Relaxed structures from a DFT study of Mg on Si's site next to Ti on Si's site in SiC (P63mc); 4H polytype, on the quasi-cubic site of Si and the quasi-cubic site of Si

They can include metastable forms, forms that only their symmetry keeps from distorting, and reference structures, such as a clean host or a free molecule. Many lattices were held, and may come from another functional. Learned potentials proposed many of the starting structures, and made any amorphous part.

A supercell with the defect (80 C, 1 Mg, 78 Si and 1 Ti atoms), relaxed in HSE06:
160
Lattice="-6.1558 10.6622 0 7.6948 -2.6655 -10.0772 -12.3116 -5.3311 0" pbc="T T T"
Si -3.074 -5.332 -10.074
Si -1.522 -2.669 -10.071
Si -3.073 0.002 -10.07
Si -7.694 2.666 -10.075
Si -4.615 2.677 -10.074
Si -4.588 -2.661 -10.046
Si -6.136 0.017 -10.048
C -6.15 -5.328 -8.193
C -3.077 -5.33 -8.184
C -4.59 -2.673 -8.157
C -1.532 -2.667 -8.181
C 1.538 -2.668 -8.187
C 4.617 -2.664 -8.19
C -9.23 0.004 -8.193
C -6.151 0.024 -8.159
C -3.077 0.001 -8.183
C -0.001 -0.001 -8.189
C 3.073 -0.001 -8.197
C -10.77 2.668 -8.186
C -7.696 2.667 -8.186
C -4.618 2.668 -8.189
C -1.543 2.665 -8.187
C 1.535 2.662 -8.197
C -6.161 5.332 -8.192
C -3.081 5.332 -8.192
C 0 5.33 -8.19
C -7.693 -2.665 -8.104
Si -4.617 -6.219 -7.558
Si -6.147 -3.55 -7.55
Si 0.001 -3.557 -7.555
Si -7.689 -0.883 -7.551
Si -4.616 -0.888 -7.55
Si -1.539 -0.89 -7.556
Si 1.538 -0.89 -7.563
Si 4.616 -0.879 -7.579
Si -9.234 1.777 -7.558
Si -3.082 1.778 -7.556
Si -0.003 1.777 -7.563
Si 3.075 1.776 -7.556
Si -7.698 4.441 -7.558
Si -4.626 4.441 -7.566
Si -1.546 4.441 -7.563
Si 1.546 4.438 -7.579
Si -3.081 7.106 -7.563
Si 0.001 7.11 -7.57
Si -3.067 -3.558 -7.541
Si -6.157 1.786 -7.545
C -7.698 -6.197 -5.686
C -9.242 -3.558 -5.658
C -6.147 -3.555 -5.652
C -10.755 -0.9 -5.685
C -7.693 -0.882 -5.653
C -4.616 -0.888 -5.655
C -1.54 -0.89 -5.66
C 1.536 -0.888 -5.667
C -12.314 1.777 -5.67
C -9.239 1.776 -5.661
C -6.165 1.779 -5.656
C -3.082 1.777 -5.662
C -0.002 1.775 -5.668
C -10.778 4.441 -5.66
C -7.707 4.439 -5.665
C -4.639 4.433 -5.69
C -1.549 4.441 -5.667
C -6.157 7.106 -5.662
C -3.084 7.103 -5.667
C -3.072 -3.558 -5.649
Si 0.006 5.32 -5.095
Si -1.546 8.01 -5.095
Si -6.154 -5.325 -5.041
Si -7.694 -2.665 -5.047
Si -4.611 -2.664 -5.034
Si -1.536 -2.667 -5.034
Si -9.227 0.001 -5.041
Si -6.155 0.002 -5.036
Si -3.078 0.002 -5.037
Si -0.001 0 -5.042
Si 3.071 0.003 -5.046
Si -10.773 2.666 -5.039
Si -7.699 2.666 -5.037
Si -4.627 2.665 -5.043
Si -1.539 2.664 -5.046
Si 1.538 2.659 -5.046
Si -9.237 5.33 -5.035
Si -6.166 5.325 -5.046
Si -3.109 5.316 -5.035
Si -4.619 7.999 -5.045
C -9.239 -5.312 -3.155
C -10.757 -2.68 -3.155
C -7.694 -2.668 -3.152
C -12.079 -0.124 -3.248
C -9.206 -0.007 -3.151
C -0.003 -0.002 -3.151
C -4.64 2.634 -3.159
C -1.538 2.66 -3.16
C -13.843 2.924 -3.248
C -3.223 5.248 -3.201
C -6.198 5.325 -3.162
C -12.307 5.355 -3.151
C -4.622 8 -3.16
C -4.614 -2.66 -3.145
C -6.154 -0.011 -3.148
C -3.077 -0.001 -3.147
C -10.771 2.666 -3.145
C -7.702 2.661 -3.148
C -9.248 5.329 -3.146
C -7.697 7.996 -3.145
Si -10.784 -4.449 -2.511
Si -7.695 -4.437 -2.516
Si -12.311 -1.818 -2.505
Si -9.226 -1.78 -2.516
Si -6.155 -1.781 -2.518
Si -3.075 -1.774 -2.517
Mg -13.843 0.89 -2.535
Si -10.721 0.9 -2.496
Si -7.676 0.889 -2.515
Si -4.621 0.877 -2.519
Si -1.541 0.886 -2.519
Si -3.102 3.529 -2.549
Si -15.424 3.572 -2.505
Si -12.277 3.588 -2.498
Si -9.229 3.558 -2.513
Si -6.16 3.551 -2.528
Si -10.767 6.232 -2.514
Si -7.711 6.217 -2.52
Si -4.653 6.21 -2.55
Si -6.16 8.885 -2.518
C -3.074 3.425 -0.675
C -4.726 6.284 -0.676
C -10.771 -4.442 -0.62
C -12.304 -1.777 -0.619
C -9.231 -1.777 -0.623
C -6.159 -1.784 -0.623
C -10.741 0.888 -0.612
C -7.684 0.886 -0.621
C -4.626 0.867 -0.623
C -1.528 0.873 -0.623
C -15.385 3.558 -0.62
C -12.297 3.577 -0.615
C -9.232 3.555 -0.62
C -6.157 3.553 -0.631
C -13.852 6.22 -0.622
C -10.775 6.227 -0.621
C -7.72 6.219 -0.623
C -9.235 8.886 -0.623
C -6.164 8.9 -0.623
C -13.741 0.948 -0.479
Ti -3.072 5.333 -0.063
Si -7.697 -2.668 -0.001
Si -6.157 -0.012 0
Si -3.078 -0.003 -0.005
Si -4.625 2.643 -0.013
Si -1.532 2.648 -0.007
Si -7.693 2.664 -0.002
Si -9.246 5.331 0
Si -6.179 5.333 -0.013
Si -10.774 7.999 -0.002
Si -7.699 7.996 -0.006
Si -4.628 8.01 -0.007
Si -6.155 10.661 0.001
